Simulation summary

Q: What does ωB97M-V//ωB97X-D3(BJ) give for the gas-phase dissociative electron attachment e⁻ + Te(NEt2)(OH) → Te(OH)⁻ + NEt2 (remark: not checked against measurements)?
A: The thermodynamic threshold (T = 0 K) is 0.15 eV.

Q: What does HSE give for a B_Si-B_Si pair in hafnon (hafnium orthosilicate) (charge -1, spin 1/2, about C1 symmetry, nucleus: O with 1 B at 1.50 Å and 2 Hf at 2.08 to 2.22 Å, 2.86 Å from the atom with the most spin) (remark: this charge is never the stable one)?
A: The ¹⁷O A_iso is -4.26 MHz, the ¹⁷O dipolar hyperfine coupling T (A∥ = a_iso + 2T) is -4.94 MHz, the ¹⁷O quadrupolar coupling constant CQ is -3.65 MHz, the nuclear quadrupole coupling asymmetry η is 0.75, the spin density integrated over the atom's Voronoi cell is 0.026 electrons and the PAW-sphere s spin population of the atom is 0.001 electrons.

Task: estimate the ωB97X-D3(BJ) result for the protolytic elimination of CH₃OH from Hf(CH₃O)₄ + N₂H₄ to form Hf(NH₂NH)(CH₃O)₃ in the gas phase.
Answer: activation entropy at 298 K and 1 bar relative to the separated reactants on the singlet surface -171.8 J/(mol K) and ΔZPVE from the separated reactants to the singlet TS -4.0 kJ/mol

Task: estimate the r²SCAN result for a Zn atom (neighbours O at 1.97, 2.04, 2.09 and 2.25 Å; H at 1.73 Å; nearest metal Zn at 3.16 Å; 1.73 Å from the defect) at interstitial H (charge -1; as H on metal; nearest metals Zn at 1.7 Å, In at 2.0 Å, Ga at 3.0 Å, In at 3.3 Å and Zn at 3.4 Å) in amorphous In-Ga-Zn oxide (In:Ga:Zn = 3:2:1) (remark: such values missed their lab check; a learned potential made the glass; usually not the lowest form at this charge; includes a lasting rearrangement of the glass; the sign means little, as η is near 1).
Answer: ⁶⁷Zn quadrupole coupling constant (C_Q) 7.1 MHz and asymmetry parameter of the nuclear quadrupole interaction 0.97

Task: estimate the HSE06 on r²SCAN geometries result for a recoiling Al atom in aluminium arsenide (F-43m) (bonded to 4 As, 144-atom cell at 0 K, kicked along [0.27 -0.77 1], 48° from pointing at a bonded neighbour, on a line that passes 1.0 Å from the Al atom 3.9 Å ahead, one trajectory after a recoil of 10.9 eV) (remark: not checked against measurements).
Answer: excess energy of the relaxed damaged cell over the undamaged cell 5.48 eV

Q: What does ωB97M-V//ωB97X-D3(BJ) give for gaseous V(O)Et3 (name: triethyloxovanadium)?
A: The contribution of vanadium 3d atomic orbitals to the molecular orbital holding the excess electron in the relaxed anion is 85 %, the contribution of carbon 2p atomic orbitals to the molecular orbital holding the excess electron in the relaxed anion is 5 % and the r.m.s. radius of the attached electron's orbital in the geometry-optimised anion is 1.2 Å.

Task: estimate the HSE06 ΔSCF on r²SCAN+rVV10 geometries result for a surface Zn atom (bonded to 4 O; 2.5 Å below the adsorbate-free surface's top heavy atom) beside the adsorbed product of the step O-AlEt2* + H2O → O-AlEt(OH)* + C2H6 (earlier: AlEt3 monomer binds at O-H and loses Et as C2H6) on amorphous InGaZnO₄ with 6.9 OH groups/nm² (coverage 0.86 per nm²) (remark: its lab check passed, but had no case like this; one small patch, and a learned potential made the glass; the surface is metastable, as it has a lower form; the product may have lower forms).
Answer: Zn 2p3/2 binding energy shift relative to the substrate peak 0.15 eV

Task: estimate the RPBE on r²SCAN geometries result for vacancy-mediated Ru diffusion in dipalladium silicide (P-62m) (on Pd's site, paired with a vacancy of Pd) (remark: not checked against measurements; activation energies built on it missed their lab check).
Answer: migration energy along [001] 1.34 eV, upper bound on the barrier to 3D long-range migration, Em 1.57 eV and highest transition-state energy among the impurity hops, referenced to the ground-state impurity–vacancy complex 1.34 eV

Q: What does r²SCAN give for indium(III) arsenide (F-43m) (in compression along [100], other stresses relaxed)?
A: The interatomic distance of the most elongated In-As neighbor pair at 10% strain in compression is 2.632 Å, the interatomic distance of the most elongated In-As neighbor pair at 12% strain in compression is 2.632 Å, the interatomic distance of the most elongated In-As neighbor pair at 14% strain in compression is 2.633 Å, the interatomic distance of the most elongated In-As neighbor pair at 16% strain in compression is 2.634 Å, the interatomic distance of the most elongated In-As neighbor pair at 18% strain in compression is 2.637 Å and the interatomic distance of the most elongated In-As neighbor pair at 20% strain in compression is 2.639 Å.

Task: estimate the ωB97M-V/C-PCM//B3LYP-D4 result for the aqueous cleavage of the Si-Si bond of Si(OH)2-Si on an edge of a ten-atom cage cut from silicon and capped with H, as on a (100) face (a cluster model of silicon) by acid hydrolysis with H3O⁺ (3 further explicit waters, etchant at 1 mol/L, direct path with no adduct) (remark: this method missed its lab check; the change with temperature is unreliable; probably too high, as the hydronium must stay beside the bond).
Answer: log10 of the pseudo-first-order Eyring rate constant per bond in s⁻¹ at 80 °C and 1 mol/L etchant -9.9 and log10 of the pseudo-first-order Eyring rate constant per bond in s⁻¹ at 160 °C and 1 mol/L etchant -7.9

Task: estimate the RPBE//rev-vdW-DF2 result for the dissociation of adsorbed N₂H₄ into adsorbed NH₂NH and H on Ru(10-15) at an EtCp precoverage of 1.8 nm⁻² (1.69 nm² cell) (remark: not checked against measurements).
Answer: reaction energy at infinite separation of the adsorbed species -0.62 eV

Task: estimate the HSE result for the P_Te defect in Bi₃SbTe₆ (R-3m) (an ordered alloy, on the 6c site with 3 Bi neighbours at a mean 3.07 Å) (remark: this method missed its lab check).
Answer: max. stable charge state q 0.00 e and lower end of the stable charge-state range -1 e

Task: estimate the HSE06 on r²SCAN geometries result for an O atom (bonded to 3 In and 1 Ga at 1.96 to 2.25 Å) in amorphous In-Ga oxide (In:Ga = 1:1) (defect-free, quenched sample 7) (remark: such values missed their lab check; a learned potential made the glass).
Answer: ¹⁷O quadrupole coupling constant (C_Q) -1.86 MHz

Q: What does r²SCAN give for Al substituting for Ru at the Σ5 (310)[001] symmetric tilt grain boundary in CsCl-type RuAl (substituting for Ru 0.6 Å from the boundary plane, one antisite atom per 0.84 nm²) (remark: not checked against measurements)?
A: The E_seg vs. substitutional solute in bulk RuAl (E_seg < 0: segregation favored) is 0.32 eV.

Q: What does ωB97M-V//r²SCAN+rVV10 give for C2H4 adsorbed on hydroxylated wurtzite ZnO(0001), with 5.6 bridging OH per nm² (coverage 0.92 per nm², intact) (remark: not checked against measurements; the slab has an unscreened polarization field; a bond of the surface opens)?
A: The adsorption energy (negative if bound) is -0.51 eV.

Q: What does HSE06 on r²SCAN geometries give for an In atom (bonded to 6 O at 2.09 to 2.52 Å) in In-Ga-Zn oxide (amorphous, 1:1:4 metal atomic ratio) (defect-free, quenched sample 6) (remark: such values missed their lab check, which had only other elements; a learned potential made the glass; the sign means little, as η is near 1)?
A: The QCC C_Q for In-115 is 265 MHz.